Computed values

MgFe2Rh4Al [P4/mmm, #123] / r²SCAN / bare plasma frequency ω_pl: 4.02 eV / rms band velocity at the Fermi level: 9.11 ×10⁵ m/s / product of resistivity and mean free path: 29.8 ×10⁻¹⁶ Ω m² / smallest principal plasma frequency: 4.00 eV / highest plasma frequency ω_p in any direction: 4.02 eV / ρλ product along the best axis: 29.5 ×10⁻¹⁶ Ω m²